DFT results

## WMo2O6 (tungsten molybdenum oxide) (P42/mnm, #136)
r²SCAN+U results
mean on-site interatomic force constant (IFC) for W: 549 N/m
mean on-site interatomic force constant (IFC) for Mo: 344 N/m
mean on-site interatomic force constant (IFC) for O: 230 N/m